Relaxed structures from a DFT study of SiHCl3 adsorbed on Ni/Si-terminated NiSi(111) precovered with 0.6 iPr-dad per nm²

They can include metastable forms and reference structures, such as a clean host or a free molecule. Learned potentials proposed many of the starting structures, and made any amorphous part.

A slab (C8Cl3H17N2Ni56Si65), relaxed in rev-vdW-DF2 with the first 68 atoms held:
151
Lattice="12.7812 0 0 -2.3901 12.0786 0 0 0 27.5" pbc="T T F"
Si 12.391 1.375 6
Si 5.402 4.395 6
Si 11.195 7.415 6
Si 4.207 10.434 6
Ni 7.761 0.351 6.214
Ni 0.773 3.371 6.214
Ni 6.566 6.391 6.214
Ni -0.422 9.41 6.214
Si 2.795 2.331 6.349
Si 8.588 5.351 6.349
Si 1.6 8.37 6.349
Si 7.393 11.39 6.349
Si 8.068 2.721 6.425
Si 1.08 5.741 6.425
Si 6.873 8.76 6.425
Si -0.115 11.78 6.425
Ni 10.09 1.681 6.56
Ni 3.102 4.701 6.56
Ni 8.895 7.721 6.56
Ni 1.907 10.74 6.56
Si 5.46 0.657 6.774
Si 11.253 3.677 6.774
Si 4.265 6.697 6.774
Si 10.058 9.716 6.774
Ni 4.741 2.824 7.511
Ni 10.534 5.844 7.511
Ni 3.546 8.863 7.511
Ni 9.339 11.883 7.511
Ni 1.213 1.257 7.78
Ni 7.007 4.277 7.78
Ni 0.018 7.296 7.78
Ni 5.811 10.316 7.78
Si 7.483 0.404 8.517
Si 0.494 3.424 8.517
Si 6.288 6.443 8.517
Si -0.701 9.463 8.517
Ni 8.646 2.4 8.731
Ni 1.658 5.42 8.731
Ni 7.451 8.439 8.731
Ni 0.463 11.459 8.731
Si 10.668 1.36 8.866
Si 3.16 1.75 8.942
Si 3.68 4.379 8.866
Si 8.953 4.77 8.942
Si 9.473 7.399 8.866
Si 1.965 7.789 8.942
Si 2.485 10.419 8.866
Si 7.758 10.809 8.942
Ni 5.182 0.71 9.077
Ni 10.975 3.73 9.077
Ni 3.987 6.749 9.077
Ni 9.78 9.769 9.077
Si 6.345 2.706 9.291
Si -0.643 5.725 9.291
Si 5.15 8.745 9.291
Si -1.838 11.765 9.291
Ni -0.167 1.853 10.028
Ni 5.627 4.873 10.028
Ni -1.362 7.892 10.028
Ni 4.432 10.912 10.028
Ni 9.087 0.286 10.296
Ni 2.099 3.305 10.296
Ni 7.892 6.325 10.296
Ni 0.903 9.345 10.296
Si 8.368 2.453 11.033
Si 1.38 5.472 11.033
Si 7.173 8.492 11.033
Si 0.185 11.512 11.033
Ni 3.726 1.42 11.231
Ni 9.523 4.44 11.235
Ni 8.338 10.478 11.215
Ni 2.536 7.489 11.258
Si 5.747 0.371 11.408
Si 11.53 3.368 11.415
Si 4.546 6.408 11.411
Si 9.826 6.807 11.443
Si 10.342 9.432 11.411
Si 11.03 0.747 11.486
Si 4.029 3.791 11.489
Si 2.849 9.85 11.455
Ni 6.052 2.74 11.57
Ni -0.929 5.746 11.577
Ni 4.864 8.789 11.581
Ni -2.111 11.788 11.575
Si 0.257 7.74 11.735
Si 1.441 1.735 11.779
Si 7.231 4.741 11.794
Si 6.058 10.781 11.789
Ni 7.692 0.884 12.539
Ni 0.688 3.909 12.537
Ni 6.484 6.922 12.532
Ni -0.563 9.963 12.681
Ni 9.935 2.287 12.848
Ni 8.746 8.325 12.845
Ni 1.749 11.393 12.845
Ni 2.959 5.362 12.851
Si 3.392 1.377 13.627
Si 9.179 4.328 13.636
Si 8.044 10.402 13.612
Ni 11.56 0.423 13.718
Ni 4.518 3.479 13.719
Ni 10.291 6.426 13.659
Si 2.256 7.407 13.673
Ni 3.312 9.505 13.675
Si 6.45 2.339 13.938
Ni -0.097 7.509 13.897
Si 5.264 8.388 13.948
Ni 1.063 1.721 13.974
Si 11.859 2.814 14.015
Ni 6.838 4.616 13.99
Si -0.612 5.269 13.983
Si 4.914 5.862 14.025
Si 10.72 8.687 13.981
Ni 5.653 10.661 13.97
Si -1.537 11.578 14.027
Si 3.718 11.892 13.968
Si 9.313 0.471 14.243
Si 2.311 3.598 14.232
Si 8.085 6.523 14.224
Si 1.09 9.55 14.205
N 10.752 9.334 15.607
C -1.496 10.655 15.857
H 2.979 10.038 16.045
N 0.91 10.137 15.971
H 9.741 7.681 16.294
H 8.147 9.607 16.414
C -0.16 10.745 16.428
H 1.095 1.587 16.541
H -2.193 11.265 16.456
C 10.081 8.642 16.726
H 4.674 0.26 16.847
C 2.167 10.162 16.784
H 2.034 8.014 17.124
C 8.845 9.387 17.236
H -0.022 11.416 17.285
H -0.859 7.747 17.46
C 2.4 11.475 17.521
Cl 11.198 1.55 17.682
Si 0.392 2.085 17.748
C 2.179 8.94 17.702
H 9.108 10.336 17.73
C 11.065 8.317 17.849
Cl 0.551 4.122 17.855
H 3.433 11.481 17.897
H 8.317 8.766 17.975
H 3.148 8.876 18.217
H -1.341 9.236 18.329
H 1.735 11.605 18.388
H 1.382 9.008 18.458
H 10.57 7.717 18.627
Cl 1.246 1.241 19.426

A slab (C8Cl3H17N2Ni56Si65), relaxed in rev-vdW-DF2 with the first 68 atoms held:
151
Lattice="12.7812 0 0 -2.3901 12.0786 0 0 0 27.5" pbc="T T F"
Si 12.391 1.375 6
Si 5.402 4.395 6
Si 11.195 7.415 6
Si 4.207 10.434 6
Ni 7.761 0.351 6.214
Ni 0.773 3.371 6.214
Ni 6.566 6.391 6.214
Ni -0.422 9.41 6.214
Si 2.795 2.331 6.349
Si 8.588 5.351 6.349
Si 1.6 8.37 6.349
Si 7.393 11.39 6.349
Si 8.068 2.721 6.425
Si 1.08 5.741 6.425
Si 6.873 8.76 6.425
Si -0.115 11.78 6.425
Ni 10.09 1.681 6.56
Ni 3.102 4.701 6.56
Ni 8.895 7.721 6.56
Ni 1.907 10.74 6.56
Si 5.46 0.657 6.774
Si 11.253 3.677 6.774
Si 4.265 6.697 6.774
Si 10.058 9.716 6.774
Ni 4.741 2.824 7.511
Ni 10.534 5.844 7.511
Ni 3.546 8.863 7.511
Ni 9.339 11.883 7.511
Ni 1.213 1.257 7.78
Ni 7.007 4.277 7.78
Ni 0.018 7.296 7.78
Ni 5.811 10.316 7.78
Si 7.483 0.404 8.517
Si 0.494 3.424 8.517
Si 6.288 6.443 8.517
Si -0.701 9.463 8.517
Ni 8.646 2.4 8.731
Ni 1.658 5.42 8.731
Ni 7.451 8.439 8.731
Ni 0.463 11.459 8.731
Si 10.668 1.36 8.866
Si 3.16 1.75 8.942
Si 3.68 4.379 8.866
Si 8.953 4.77 8.942
Si 9.473 7.399 8.866
Si 1.965 7.789 8.942
Si 2.485 10.419 8.866
Si 7.758 10.809 8.942
Ni 5.182 0.71 9.077
Ni 10.975 3.73 9.077
Ni 3.987 6.749 9.077
Ni 9.78 9.769 9.077
Si 6.345 2.706 9.291
Si -0.643 5.725 9.291
Si 5.15 8.745 9.291
Si -1.838 11.765 9.291
Ni -0.167 1.853 10.028
Ni 5.627 4.873 10.028
Ni -1.362 7.892 10.028
Ni 4.432 10.912 10.028
Ni 9.087 0.286 10.296
Ni 2.099 3.305 10.296
Ni 7.892 6.325 10.296
Ni 0.903 9.345 10.296
Si 8.368 2.453 11.033
Si 1.38 5.472 11.033
Si 7.173 8.492 11.033
Si 0.185 11.512 11.033
Ni 3.726 1.42 11.229
Ni 9.524 4.44 11.225
Ni 8.339 10.477 11.212
Ni 2.536 7.489 11.258
Si 5.747 0.372 11.409
Si 11.532 3.369 11.415
Si 4.544 6.407 11.412
Si 9.826 6.807 11.446
Si 10.342 9.432 11.413
Si 11.032 0.746 11.482
Si 4.028 3.791 11.493
Si 2.849 9.85 11.455
Ni 6.053 2.741 11.572
Ni -0.929 5.747 11.578
Ni 4.864 8.789 11.583
Ni -2.111 11.789 11.576
Si 0.256 7.741 11.736
Si 1.441 1.738 11.778
Si 7.231 4.742 11.793
Si 6.058 10.783 11.786
Ni 7.69 0.888 12.547
Ni 0.687 3.911 12.538
Ni 6.484 6.921 12.533
Ni -0.564 9.965 12.682
Ni 9.94 2.287 12.829
Ni 8.746 8.327 12.847
Ni 1.747 11.393 12.844
Ni 2.956 5.359 12.856
Si 3.39 1.38 13.626
Si 9.182 4.334 13.612
Si 8.044 10.404 13.607
Ni 11.559 0.43 13.719
Ni 4.513 3.481 13.725
Ni 10.292 6.431 13.663
Si 2.253 7.406 13.673
Ni 3.309 9.503 13.677
Si 6.442 2.341 13.944
Ni -0.099 7.51 13.898
Si 5.261 8.386 13.95
Ni 1.064 1.722 13.968
Si 11.863 2.812 14.027
Ni 6.838 4.617 13.988
Si -0.613 5.268 13.986
Si 4.913 5.862 14.025
Si 10.72 8.691 13.989
Ni 5.649 10.658 13.964
Si -1.537 11.584 14.025
Si 3.713 11.891 13.966
Si 9.314 0.468 14.239
Si 8.086 6.523 14.229
Si 1.086 9.55 14.208
Si 2.302 3.595 14.252
N 10.751 9.344 15.613
H 9.32 2.725 15.893
C -1.502 10.669 15.854
H 2.975 10.049 16.039
N 0.906 10.155 15.97
H 9.768 7.682 16.323
H 8.097 9.527 16.331
C -0.162 10.777 16.413
H -2.196 11.29 16.445
C 10.064 8.667 16.733
H 4.681 0.3 16.773
C 2.166 10.201 16.777
H 2.029 8.066 17.187
C 8.789 9.389 17.176
H -0.021 11.481 17.242
Si 9.397 2.826 17.365
C 2.413 11.535 17.47
H -0.879 7.849 17.559
H 9.002 10.379 17.612
C 2.176 9.01 17.733
H 3.451 11.551 17.832
Cl 9.829 4.757 17.908
C 11.02 8.412 17.897
H 8.273 8.793 17.944
Cl 10.874 1.589 18.078
Cl 7.601 2.278 18.19
H 3.146 8.961 18.25
H -1.423 9.36 18.35
H 1.76 11.692 18.342
H 1.381 9.104 18.488
H 10.514 7.835 18.684

A slab (C8Cl3H17N2Ni56Si65), relaxed in rev-vdW-DF2 with the first 68 atoms held:
151
Lattice="12.7812 0 0 -2.3901 12.0786 0 0 0 27.5" pbc="T T F"
Si 12.391 1.375 6
Si 5.402 4.395 6
Si 11.195 7.415 6
Si 4.207 10.434 6
Ni 7.761 0.351 6.214
Ni 0.773 3.371 6.214
Ni 6.566 6.391 6.214
Ni -0.422 9.41 6.214
Si 2.795 2.331 6.349
Si 8.588 5.351 6.349
Si 1.6 8.37 6.349
Si 7.393 11.39 6.349
Si 8.068 2.721 6.425
Si 1.08 5.741 6.425
Si 6.873 8.76 6.425
Si -0.115 11.78 6.425
Ni 10.09 1.681 6.56
Ni 3.102 4.701 6.56
Ni 8.895 7.721 6.56
Ni 1.907 10.74 6.56
Si 5.46 0.657 6.774
Si 11.253 3.677 6.774
Si 4.265 6.697 6.774
Si 10.058 9.716 6.774
Ni 4.741 2.824 7.511
Ni 10.534 5.844 7.511
Ni 3.546 8.863 7.511
Ni 9.339 11.883 7.511
Ni 1.213 1.257 7.78
Ni 7.007 4.277 7.78
Ni 0.018 7.296 7.78
Ni 5.811 10.316 7.78
Si 7.483 0.404 8.517
Si 0.494 3.424 8.517
Si 6.288 6.443 8.517
Si -0.701 9.463 8.517
Ni 8.646 2.4 8.731
Ni 1.658 5.42 8.731
Ni 7.451 8.439 8.731
Ni 0.463 11.459 8.731
Si 10.668 1.36 8.866
Si 3.16 1.75 8.942
Si 3.68 4.379 8.866
Si 8.953 4.77 8.942
Si 9.473 7.399 8.866
Si 1.965 7.789 8.942
Si 2.485 10.419 8.866
Si 7.758 10.809 8.942
Ni 5.182 0.71 9.077
Ni 10.975 3.73 9.077
Ni 3.987 6.749 9.077
Ni 9.78 9.769 9.077
Si 6.345 2.706 9.291
Si -0.643 5.725 9.291
Si 5.15 8.745 9.291
Si -1.838 11.765 9.291
Ni -0.167 1.853 10.028
Ni 5.627 4.873 10.028
Ni -1.362 7.892 10.028
Ni 4.432 10.912 10.028
Ni 9.087 0.286 10.296
Ni 2.099 3.305 10.296
Ni 7.892 6.325 10.296
Ni 0.903 9.345 10.296
Si 8.368 2.453 11.033
Si 1.38 5.472 11.033
Si 7.173 8.492 11.033
Si 0.185 11.512 11.033
Ni 3.726 1.42 11.231
Ni 9.523 4.439 11.233
Ni 8.339 10.48 11.216
Ni 2.536 7.489 11.258
Si 5.747 0.37 11.41
Si 11.531 3.368 11.418
Si 4.544 6.405 11.413
Si 9.828 6.806 11.438
Si 10.343 9.434 11.409
Si 11.031 0.75 11.486
Si 4.027 3.791 11.492
Si 2.849 9.85 11.454
Ni 6.05 2.741 11.567
Ni -0.927 5.744 11.576
Ni 4.864 8.788 11.582
Ni -2.111 11.79 11.577
Si 0.256 7.74 11.735
Si 1.441 1.737 11.779
Si 7.231 4.741 11.795
Si 6.057 10.78 11.786
Ni 7.69 0.889 12.546
Ni 0.689 3.907 12.536
Ni 6.484 6.92 12.53
Ni -0.561 9.963 12.679
Ni 8.748 8.323 12.84
Ni 1.748 11.392 12.845
Ni 9.939 2.291 12.852
Ni 2.956 5.357 12.857
Si 3.389 1.379 13.628
Si 9.181 4.332 13.631
Si 8.045 10.39 13.613
Ni 11.563 0.421 13.722
Ni 4.51 3.481 13.725
Ni 10.293 6.427 13.651
Si 2.258 7.405 13.673
Ni 3.312 9.502 13.674
Si 6.436 2.34 13.928
Ni -0.095 7.504 13.896
Si 5.264 8.386 13.949
Ni 1.063 1.716 13.97
Si 11.866 2.811 14.035
Ni 6.837 4.616 13.994
Si -0.615 5.263 13.982
Si 4.912 5.862 14.027
Si 10.723 8.685 13.976
Ni 5.651 10.659 13.967
Si -1.531 11.577 14.028
Si 3.714 11.889 13.969
Si 9.324 0.458 14.209
Si 8.085 6.529 14.221
Si 1.09 9.545 14.204
Si 2.299 3.593 14.255
N 10.762 9.325 15.604
C -1.497 10.65 15.854
N 0.91 10.141 15.97
H 2.981 10.073 16.032
H 9.787 7.65 16.29
H 8.131 9.51 16.381
C -0.159 10.759 16.415
H -2.194 11.266 16.446
C 10.097 8.622 16.72
C 2.171 10.178 16.776
H 4.663 0.278 16.862
H 7.078 4.455 16.855
H 2.07 8.026 17.094
C 8.835 9.336 17.21
H -0.02 11.46 17.247
Cl 8.063 1.752 17.291
Cl 9.951 4.501 17.307
H -0.831 7.777 17.48
C 2.394 11.485 17.526
Si 8.078 3.765 17.696
C 2.206 8.948 17.681
H 9.063 10.306 17.68
C 11.075 8.327 17.857
H 3.426 11.496 17.903
H 8.326 8.716 17.964
H 3.18 8.892 18.188
H -1.358 9.258 18.335
H 1.414 8.996 18.443
H 1.728 11.6 18.395
H 10.584 7.718 18.631
Cl 7.654 4.046 19.686

A slab (C8Cl3H17N2Ni56Si65), relaxed in rev-vdW-DF2 with the first 68 atoms held:
151
Lattice="12.7812 0 0 -2.3901 12.0786 0 0 0 27.5" pbc="T T F"
Si 12.391 1.375 6
Si 5.402 4.395 6
Si 11.195 7.415 6
Si 4.207 10.434 6
Ni 7.761 0.351 6.214
Ni 0.773 3.371 6.214
Ni 6.566 6.391 6.214
Ni -0.422 9.41 6.214
Si 2.795 2.331 6.349
Si 8.588 5.351 6.349
Si 1.6 8.37 6.349
Si 7.393 11.39 6.349
Si 8.068 2.721 6.425
Si 1.08 5.741 6.425
Si 6.873 8.76 6.425
Si -0.115 11.78 6.425
Ni 10.09 1.681 6.56
Ni 3.102 4.701 6.56
Ni 8.895 7.721 6.56
Ni 1.907 10.74 6.56
Si 5.46 0.657 6.774
Si 11.253 3.677 6.774
Si 4.265 6.697 6.774
Si 10.058 9.716 6.774
Ni 4.741 2.824 7.511
Ni 10.534 5.844 7.511
Ni 3.546 8.863 7.511
Ni 9.339 11.883 7.511
Ni 1.213 1.257 7.78
Ni 7.007 4.277 7.78
Ni 0.018 7.296 7.78
Ni 5.811 10.316 7.78
Si 7.483 0.404 8.517
Si 0.494 3.424 8.517
Si 6.288 6.443 8.517
Si -0.701 9.463 8.517
Ni 8.646 2.4 8.731
Ni 1.658 5.42 8.731
Ni 7.451 8.439 8.731
Ni 0.463 11.459 8.731
Si 10.668 1.36 8.866
Si 3.16 1.75 8.942
Si 3.68 4.379 8.866
Si 8.953 4.77 8.942
Si 9.473 7.399 8.866
Si 1.965 7.789 8.942
Si 2.485 10.419 8.866
Si 7.758 10.809 8.942
Ni 5.182 0.71 9.077
Ni 10.975 3.73 9.077
Ni 3.987 6.749 9.077
Ni 9.78 9.769 9.077
Si 6.345 2.706 9.291
Si -0.643 5.725 9.291
Si 5.15 8.745 9.291
Si -1.838 11.765 9.291
Ni -0.167 1.853 10.028
Ni 5.627 4.873 10.028
Ni -1.362 7.892 10.028
Ni 4.432 10.912 10.028
Ni 9.087 0.286 10.296
Ni 2.099 3.305 10.296
Ni 7.892 6.325 10.296
Ni 0.903 9.345 10.296
Si 8.368 2.453 11.033
Si 1.38 5.472 11.033
Si 7.173 8.492 11.033
Si 0.185 11.512 11.033
Ni 3.726 1.419 11.231
Ni 9.523 4.439 11.234
Ni 8.339 10.48 11.216
Ni 2.537 7.488 11.258
Si 5.747 0.37 11.41
Si 11.53 3.367 11.418
Si 4.543 6.405 11.412
Si 9.828 6.806 11.438
Si 10.343 9.435 11.409
Si 11.03 0.749 11.487
Si 4.027 3.791 11.491
Si 2.849 9.85 11.454
Ni 6.05 2.741 11.567
Ni -0.927 5.744 11.576
Ni 4.864 8.788 11.581
Ni -2.111 11.79 11.577
Si 0.257 7.74 11.734
Si 1.441 1.737 11.779
Si 7.231 4.741 11.795
Si 6.057 10.78 11.786
Ni 7.69 0.888 12.547
Ni 0.689 3.907 12.535
Ni 6.483 6.92 12.53
Ni -0.561 9.963 12.678
Ni 8.748 8.323 12.839
Ni 1.748 11.391 12.845
Ni 9.939 2.29 12.853
Ni 2.955 5.356 12.857
Si 3.389 1.378 13.629
Si 9.18 4.331 13.631
Ni 10.292 6.426 13.649
Si 8.045 10.391 13.613
Ni 11.563 0.421 13.723
Ni 4.51 3.48 13.725
Si 2.258 7.404 13.673
Ni 3.312 9.501 13.674
Si 6.436 2.34 13.927
Ni -0.095 7.502 13.895
Si 5.264 8.386 13.949
Ni 1.063 1.715 13.97
Si 11.866 2.81 14.035
Ni 6.836 4.616 13.994
Si -0.615 5.261 13.982
Si 4.911 5.862 14.027
Si 10.724 8.683 13.974
Ni 5.651 10.659 13.968
Si -1.532 11.575 14.03
Si 3.714 11.888 13.969
Si 9.323 0.458 14.214
Si 8.085 6.529 14.22
Si 1.089 9.543 14.203
Si 2.299 3.591 14.255
N 10.762 9.32 15.603
C -1.498 10.645 15.855
N 0.909 10.134 15.969
H 2.98 10.054 16.033
H 9.792 7.64 16.284
H 8.128 9.491 16.375
C -0.159 10.752 16.416
H -2.194 11.26 16.449
C 10.097 8.613 16.717
H 7.044 4.496 16.839
C 2.17 10.167 16.776
H 4.674 0.266 16.851
H 2.057 8.017 17.104
C 8.831 9.32 17.205
H -0.019 11.451 17.249
Cl 7.997 1.785 17.297
Cl 9.915 4.512 17.307
H -0.83 7.772 17.479
C 2.4 11.476 17.52
Si 8.032 3.8 17.691
C 2.197 8.94 17.686
H 9.054 10.291 17.675
C 11.074 8.319 17.855
H 3.432 11.482 17.898
H 8.325 8.698 17.959
H 3.17 8.881 18.196
H -1.364 9.25 18.336
H 1.404 8.997 18.448
H 1.734 11.6 18.388
H 10.584 7.707 18.627
Cl 7.6 4.099 19.676

A slab (C8Cl3H17N2Ni56Si65), relaxed in rev-vdW-DF2 with the first 68 atoms held:
151
Lattice="12.7812 0 0 -2.3901 12.0786 0 0 0 27.5" pbc="T T F"
Si 12.391 1.375 6
Si 5.402 4.395 6
Si 11.195 7.415 6
Si 4.207 10.434 6
Ni 7.761 0.351 6.214
Ni 0.773 3.371 6.214
Ni 6.566 6.391 6.214
Ni -0.422 9.41 6.214
Si 2.795 2.331 6.349
Si 8.588 5.351 6.349
Si 1.6 8.37 6.349
Si 7.393 11.39 6.349
Si 8.068 2.721 6.425
Si 1.08 5.741 6.425
Si 6.873 8.76 6.425
Si -0.115 11.78 6.425
Ni 10.09 1.681 6.56
Ni 3.102 4.701 6.56
Ni 8.895 7.721 6.56
Ni 1.907 10.74 6.56
Si 5.46 0.657 6.774
Si 11.253 3.677 6.774
Si 4.265 6.697 6.774
Si 10.058 9.716 6.774
Ni 4.741 2.824 7.511
Ni 10.534 5.844 7.511
Ni 3.546 8.863 7.511
Ni 9.339 11.883 7.511
Ni 1.213 1.257 7.78
Ni 7.007 4.277 7.78
Ni 0.018 7.296 7.78
Ni 5.811 10.316 7.78
Si 7.483 0.404 8.517
Si 0.494 3.424 8.517
Si 6.288 6.443 8.517
Si -0.701 9.463 8.517
Ni 8.646 2.4 8.731
Ni 1.658 5.42 8.731
Ni 7.451 8.439 8.731
Ni 0.463 11.459 8.731
Si 10.668 1.36 8.866
Si 3.16 1.75 8.942
Si 3.68 4.379 8.866
Si 8.953 4.77 8.942
Si 9.473 7.399 8.866
Si 1.965 7.789 8.942
Si 2.485 10.419 8.866
Si 7.758 10.809 8.942
Ni 5.182 0.71 9.077
Ni 10.975 3.73 9.077
Ni 3.987 6.749 9.077
Ni 9.78 9.769 9.077
Si 6.345 2.706 9.291
Si -0.643 5.725 9.291
Si 5.15 8.745 9.291
Si -1.838 11.765 9.291
Ni -0.167 1.853 10.028
Ni 5.627 4.873 10.028
Ni -1.362 7.892 10.028
Ni 4.432 10.912 10.028
Ni 9.087 0.286 10.296
Ni 2.099 3.305 10.296
Ni 7.892 6.325 10.296
Ni 0.903 9.345 10.296
Si 8.368 2.453 11.033
Si 1.38 5.472 11.033
Si 7.173 8.492 11.033
Si 0.185 11.512 11.033
Ni 3.731 1.42 11.235
Ni 2.545 7.458 11.215
Ni 8.324 10.478 11.23
Ni 9.524 4.469 11.258
Si 5.738 0.349 11.417
Si 11.533 3.387 11.409
Si 4.034 3.788 11.444
Si 4.549 6.413 11.412
Si 10.345 9.43 11.409
Si 11.017 0.771 11.488
Si 9.836 6.83 11.455
Si 2.845 9.806 11.49
Ni 6.059 2.726 11.579
Ni -0.931 5.77 11.578
Ni 4.876 8.77 11.576
Ni -2.13 11.8 11.571
Si 7.245 4.721 11.736
Si 1.439 1.722 11.791
Si 0.264 7.763 11.79
Si 6.039 10.796 11.778
Ni 7.678 0.889 12.536
Ni 0.69 3.906 12.535
Ni -0.492 9.946 12.544
Ni 6.426 6.942 12.679
Ni 2.954 5.309 12.847
Ni 8.735 8.372 12.846
Ni 9.941 2.335 12.852
Ni 1.755 11.35 12.851
Si 3.384 1.31 13.635
Si 2.251 7.387 13.609
Si 7.985 10.437 13.627
Ni 11.501 0.454 13.715
Ni 4.501 3.409 13.66
Si 9.246 4.384 13.675
Ni 10.298 6.485 13.677
Ni 3.378 9.489 13.725
Ni 6.891 4.488 13.898
Si -0.529 5.377 13.935
Si -1.737 11.4 13.941
Ni 1.041 1.597 13.985
Si 6.378 2.247 13.982
Si 11.895 2.834 14.002
Si 4.928 5.67 13.986
Ni -0.141 7.648 13.972
Si 5.459 8.566 14.021
Si 10.701 8.873 13.967
Ni 5.662 10.782 13.969
Si 3.683 11.874 14.03
Si 2.297 3.501 14.216
Si 8.076 6.526 14.206
Si 1.132 9.535 14.245
Si 9.292 0.576 14.257
N 4.951 6.332 15.607
C 5.492 7.652 15.847
N 7.895 7.119 15.97
H 9.961 6.968 16.064
H 3.915 4.697 16.306
H 2.315 6.592 16.412
C 6.83 7.747 16.412
H 4.804 8.28 16.435
H 0.347 4.513 16.561
C 4.266 5.659 16.729
C 9.147 7.14 16.792
H 9.316 9.316 16.78
H 8.965 5.01 17.215
C 3.038 6.426 17.226
H 6.974 8.443 17.247
H 6.094 4.756 17.485
C 9.412 8.473 17.482
Cl 11.27 2.544 17.629
H 3.306 7.406 17.653
Si 0.164 3.708 17.789
C 9.114 5.957 17.756
C 5.237 5.334 17.863
H 10.445 8.466 17.859
H 2.541 5.855 18.023
Cl 1.805 2.532 18.127
H 10.068 5.896 18.3
H 5.616 6.254 18.339
H 8.752 8.646 18.345
H 8.301 6.07 18.49
H 4.729 4.744 18.64
Cl -0.071 4.974 19.395
